Simulation summary

| Crystal | Space group | Method | Result |
|---|---|---|---|
| ZrNi5 | Cmmm | r²SCAN | Curie temp. 101 K; magnetic transition temperature (MFA) 138 K; Weiss temperature 138 K; bandwidth of the spin-wave dispersion 239 meV |
| Hf-Co-Ga compound Hf4CoGa | I422 | r2SCAN + SOC | MAE density -0.35 MJ/m³; anisotropy energy E_ani -0.24 meV per magnetic atom |